First-principles data

- (101)-oriented α-cristobalite SiO2 with a single-silanol surface concentration of 4.9 × 10¹⁴ cm⁻², surface O atom (bonded to H and Si, and to Cu of the adsorbate; 0.1 Å above the adsorbate-free surface's top heavy atom) beside the adsorbed product of the step O-Cu(hfac)* + HCOOH → O-Cu(O2CH)* + Hhfac (earlier: Cu(hfac)2 binds at O-H and loses hfac as Hhfac), adsorbate coverage of 0.61 per nm²: PBEsol ΔSCF on r2SCAN+rVV10 geometries (remark: its lab check passed, but had no case like this; the product may have lower forms) EB(O 1s) (adsorbate-free surface E_vac = 0, calibrated to one experimental line) 539.48 eV, O 1s BE shift from the substrate signal 1.54 eV
- pristine (0001) facet of α-phase Al2O3, surface O atom (bonded to 3 Al, and to Ti of the adsorbate; 0.1 Å below the adsorbate-free surface's top heavy atom; O-Al 1.79 to 1.99 Å, O-adsorbate Ti 2.19 Å) beside intact adsorbed TiBr4, adsorbate coverage of 0.73 per nm²: PBEsol ΔSCF on r2SCAN+rVV10 geometries (remark: its lab check passed, but had no case like this; partly dissociated, with a bond stretched by over 18%) EB(O 1s) (adsorbate-free surface E_vac = 0, calibrated to one experimental line) 536.10 eV, O 1s BE shift from the substrate signal 0.64 eV
- clean monoclinic HfO2(-111) surface, surface O atom (bonded to 2 Hf, and to Hf of the adsorbate; 0.1 Å above the adsorbate-free surface's top heavy atom) beside intact adsorbed HfI4, adsorbate coverage of 0.76 per nm²: r2SCAN ΔSCF on r2SCAN+rVV10 geometries (remark: its lab check passed, but had no case like this) EB(O 1s) (adsorbate-free surface E_vac = 0, calibrated to one experimental line) 535.56 eV, O 1s BE shift from the substrate signal 0.08 eV, initial-state contribution to the O 1s core-level shift relative to the substrate peak 0.17 eV, final-state (screening) contribution to the O 1s binding energy shift from the substrate line -0.09 eV